First-principles data

Compound & Symmetry & System & Functional & Remark & Result \\
\hline
amorphous In-Zn mixed oxide with a molar In-to-Zn ratio of 1:5 & - & O atom (bonded to 4 Zn; 3.21 Å from the defect) at interstitial H (charge +1; as a hydroxyl; nearest metals Zn at 2.4 Å, Zn at 2.5 Å, Zn at 2.5 Å, Zn at 2.6 Å and Zn at 2.6 Å) & LAK on r²SCAN geometries & such values missed their lab check; a learned potential made the glass; includes a lasting rearrangement of the glass; the sign means little, as η is near 1 & nuclear quadrupole coupling constant C_Q of ¹⁷O 2.27 MHz \\
diamond cubic Si & - & complex formed by substitutional Zn and substitutional Bi, in its lowest form at each charge & HSE06 hybrid DFT & - & lowest eigenvalue of the elastic dipole tensor in charge state 0 (positive for lattice expansion) 6.0 eV; middle principal value of the elastic dipole tensor P$_{ij}$ at q = 0 (positive = expands the crystal) 11.9 eV; largest eigenvalue of the defect force-dipole tensor at charge 0 (positive when the defect expands the lattice) 13.6 eV \\
Ir(111) with 0.25 ML of O in fcc hollows, (2×2) & - & band of the umbrella of CH3 bonded to Pt (the lower in wavenumber of 2 such; 2 modes per cell) at the reacting site after the step Pt(MeCp)Me3 → C9H15Pt* + H* (Pt(MeCp)Me3 dissociates at a C-H bond of the ring's methyl), 1.0 nm² cell & rev-vdW-DF2 & such values missed their lab check in r2SCAN+rVV10; the product may have lower forms & intensity-weighted harmonic frequency ΣI_iω_i/ΣI_i 1204 1/cm \\
vapour-phase ligand metathesis SiH$_2$Br$_2$ + SiH$_4$ → 2 SiH$_3$Br & - & - & ωB97X-D3(BJ) & - & molar reaction entropy Δ$_r$S at T = 298 K and p = 1 bar 10.6 J/(mol K); vibrational zero-point term in Δ$_r$H 2.1 kJ mol⁻¹ \\
hydroxylated α-cristobalite SiO$_2$(101) (single silanols, 4.9 OH/nm²) & - & band of the O-H stretch of weakly hydrogen-bonded OH bonded to Si (the lower in wavenumber of 2 such; 3 modes per cell) at the reacting site before the step O-H* + Hf(OMe)4 → O-Hf(OMe)3* + MeOH, 1.6 nm² cell & DFT (PBEsol) & not checked against measurements & IR intensity per cell with the field normal to the surface 43 km/mol \\
otherwise hydrogen-terminated Si(110) surface & - & reaction I* + H* → HI(g) (recombinative desorption) at two bonded surface atoms (Si-I and Ge-H), 1.25 nm² cell & transition-state theory on HSE06-D3(BJ)//r²SCAN+rVV10 & r2SCAN+rVV10 missed its lab check on barriers; the products lie above the transition state; the saddle may be that of another motion & barrier-crossing rate constant at 400 °C expressed as log10(k/s⁻¹) -5.2; barrier-crossing rate constant at 600 °C expressed as log10(k/s⁻¹) -1.0; barrier-crossing rate constant at 800 °C expressed as log10(k/s⁻¹) 1.7; barrier-crossing rate constant at 1000 °C expressed as log10(k/s⁻¹) 3.6 \\
Ni$_2$Si & Pnma & Li diffusion via vacancies, on Ni's site, paired with a vacancy of Ni, axes b < a < c & RPBE on r²SCAN geometries & not checked against measurements; activation energies built on it missed their lab check & migration energy along [010] 1.22 eV; upper bound on the migration barrier within the (001) plane 1.29 eV; upper bound on the migration barrier for three-dimensional diffusion 1.43 eV; energy of the highest solute–vacancy exchange transition state above the lowest-energy solute–vacancy pair 1.22 eV \\
(0001) face of beta-Si$_3$N$_4$ bearing 6.0 fluorine atoms and 6.0 NH groups per square nanometer & - & etch step (*N)2(*NH)SiF + HF(g) + HF(g) → (*N)(*NH)SiF2 + *NH + HF(g) (HF breaking the Si-N back bond (to *N), with a second HF as the proton's relay), 1.50 nm² cell & RPBE//r²SCAN+rVV10 & not checked against measurements; a better way to the gas may need less; the product has a lower form & desorption energy of the gas-phase product 0.06 eV \\
HfO$_2$($\bar{1}$11) (monoclinic, clean surface) & - & one impact of a neutral 50 eV Xe atom, incident along the normal, on a line that passes 0.80 Å from O 1.2 Å below the top and 1.59 Å from Hf 1.2 Å below the top, slab at 0 K, depths below the host's highest atom, negative above it & r²SCAN molecular dynamics & one trajectory, not a mean & instantaneous penetration depth of the projectile at 45.7 fs 0.22 Å; instantaneous penetration depth of the projectile at 51.6 fs 0.51 Å; instantaneous penetration depth of the projectile at 126.6 fs 2.08 Å; instantaneous penetration depth of the projectile at 252.4 fs 1.48 Å; instantaneous penetration depth of the projectile at 404.6 fs -0.86 Å; instantaneous penetration depth of the projectile at 494.6 fs -2.78 Å \\
initially clean Al(100) after adsorption of 6.3 Br atoms per nm² & - & reaction 1/2 Br2(g) → Br(surface), 1.27 nm² cell & RPBE//r²SCAN+rVV10 & r2SCAN+rVV10 missed its lab check; a rebuilt layer, which a real surface needn't reach & avg. reaction energy, zero to current coverage -1.57 eV; mean energy change of the reaction on going from 3.1 nm⁻² to this coverage -1.52 eV \\
alpha-SnO & - & complex formed by a H interstitial defect and a missing Sn atom, charge -1, C1 but nearly Cs symmetry, local vibrational mode: the highest of 3, mainly a stretch of O-H & r2SCAN meta-GGA & - & mode kinetic energy fraction on the defect H 0.94; squared amplitude of the normalised mass-weighted eigenvector on one O atom at a distance of 0.97 Å from the defect H 0.06; angle between the c axis and the displacement of the defect H atom 62 ° \\
antipolar Pbca-Hf$_{0.5}$Zr$_{0.5}$O$_2$ with 6.25% of the host cations replaced by lithium and 4.69% of the oxygen sites left vacant to compensate & - & stress-free, one quasi-random Hf15Zr15Li2O61 cell & HSE06 on r²SCAN+rVV10 geometries & not checked against measurements; the polar phase is strongly distorted & energy above the polar orthorhombic phase (Pca2_1) -0.3 meV per formula unit \\
reaction Rh(EtCp)(cod)* → Rh(EtCp)* + cod* on Rh(111) precovered with 5.7 CO per nm² & - & 1.57 nm² cell, cod: 1,5-cyclooctadiene & rev-vdW-DF2 & this method missed its lab check on clean surfaces' barriers; the barrier may be too high, as the path starts above the reactants' lowest state; DFT didn't follow the whole path & forward barrier E$_a$,fwd, referenced to the adsorbed reactant 2.03 eV \\
Al(CH$_3$CH(CH$_2$)CH$_3$)2(EtCp)(a) → Al(CH$_3$CH(CH$_2$)CH$_3$)(EtCp)(a) + CH$_3$CH(CH$_2$)CH$_3$(a) on aluminum/Ru-terminated RuAl(110) & - & - & harmonic transition-state theory on rev-vdW-DF2 & this method missed its lab check on barriers & log10 of the probability of reaction per surface impingement from the gas at 300 °C 0.0 \\
Si-O bond breaking by HF(aq) in SiO$_2$ modeled as a Si(OSiH$_3$)$_2$(OH)-OSiH$_3$ cluster & - & 3 further explicit waters, etchant at 1 mol/L, associative path & DLPNO-CCSD(T)/CBS//B3LYP-D4 plus ωB97M-V/SMD solvation & this method missed its lab check & G(reactant complex) − G(separated reactants) at 25 °C 28.2 kJ mol⁻¹ \\
ZnInGaO$_4$ & R3m & Gd-for-In substitution, ordered model, neutral, 1e20 defects/cm³ & PBEsol (partly with r²SCAN force constants) + T-matrix and Boltzmann transport & the same calculation in r2SCAN missed its lab check; the real, disordered material conducts heat much less well & average defect scattering rate of 0.5 THz phonons from the force-constant difference alone 0.0028 ns⁻¹; average defect scattering rate of 1 THz phonons from the force-constant difference alone 0.043 ns⁻¹; average defect scattering rate of 1.5 THz phonons from the force-constant difference alone 0.23 ns⁻¹; average defect scattering rate of 2 THz phonons from the force-constant difference alone 0.95 ns⁻¹; average defect scattering rate of 3 THz phonons from the force-constant difference alone 13 ns⁻¹; average defect scattering rate of 4 THz phonons from the force-constant difference alone 21 ns⁻¹ \\